crystal	space group	functional	calculated VBM–CBM gap [eV]
As1 La1 P1 Ru2	P4/nmm	DFT-PBEsol	0.00
Cr1 Cs2 P2	P-1	HSE06+D3	0.00
InPaF6	P-6	DFT-HSE06	2.23
Ba1 S4 Sn2	Ama2	DFT-HSE06	2.45
B1 Mn3	P6322	DFT-r2SCAN	0.00
Cl4 Cu1 Ga1	I-4	DFT-PBE	1.91
Na2C2O5	C2	DFT-HSE06	7.00
Eu1 In4 Pd1	Cmcm	DFT-r2SCAN	0.00
As2 Be3 Mn4 Te4	P-4m2	r2SCAN+rVV10	0.60
Cu3 S2 Tl1	R-3m	DFT-HSE06	1.23
C2 Nb2 V1	P3m1	DFT-r2SCAN	0.00
Sr2CoH5	I4mm	DFT-HSE06	0.91